Simulation summary

formula; case; method; remark; maximum penetration depth of Ar below the topmost surface atom (negative if above it) [Å]; greatest recoil energy of any of the slab's atoms [eV]
graphite(0001) surface; one impact of a neutral 5 eV Ar atom, incident axis tilted 60° from the surface normal, two top-layer C atoms 1.79 and 1.37 Å off axis, slab T = 0 K; RPBE molecular dynamics; "not checked against measurements; the slab relaxed to another structure in this functional; one trajectory, not a mean"; -2.29; 0.15